{"compound": "elementary step CH₃C(CH₂)CH₃* + * → CH₃C(CH₂)CH₂* + H* on Ru(10-15)", "method": "optB88-vdW//rev-vdW-DF2", "remark": "the same calculation in rev-vdW-DF2 missed its lab check", "reaction barrier measured from the adsorbed reactant [eV]": 0.19, "transition-state energy relative to the gas-phase reactant [eV]": -1.58}
{"compound": "the reaction cyclo[CH(O)CHCHCHCHCH]* → C6H6* + O* on Mo(321)", "method": "rev-vdW-DF2", "remark": "this method missed its lab check", "reaction barrier measured from the adsorbed reactant [eV]": 0.19}
{"compound": "N₂H₄* → NH₂NH* + H* on Ir(111) precovered with 7.8 F/nm²", "system": "surface cell area 1.03 nm²", "method": "r2SCAN+rVV10//rev-vdW-DF2", "remark": "the same calculation in rev-vdW-DF2 missed its lab check on clean surfaces' barriers; the barrier may be too high, as the path starts above the reactants' lowest state", "reaction barrier measured from the adsorbed reactant [eV]": 1.83, "activation barrier for the back reaction starting from separately adsorbed products [eV]": 1.21, "change in transition-state energy from the clean surface, with both energies relative to the gas [eV]": -1.12}
{"compound": "elementary step Al(CH₃)F₂* + * → Al(CH₃)F* + F* on Rh(111)", "method": "RPBE//rev-vdW-DF2", "remark": "the saddle has no imaginary mode on a rigid slab", "reaction barrier measured from the adsorbed reactant [eV]": 1.17, "transition-state energy relative to the gas-phase reactant [eV]": 0.80}